With DFT-r2SCAN, we obtain for ScHf2N3 in Immm a theoretical density of 10.71 g/cm3, a mean NN distance of 2.248 angstrom, a lattice constant a of 3.190 angstrom, a b-axis lattice constant of 4.506 angstrom, a length of lattice vector c of 9.580 angstrom and an average distance from the Hf site to its 6 nearest neighbors of 2.253 angstrom.
Calculations on MgTiCu2 in P4/mmm with DFT-r2SCAN yield a theoretical density of 5.569 g/cm3, a mean NN distance of 2.645 angstrom, a lattice constant a of 3.073 angstrom, a length of lattice vector c of 6.293 angstrom and an average distance from the Ti site to its 8 nearest neighbors of 2.605 angstrom.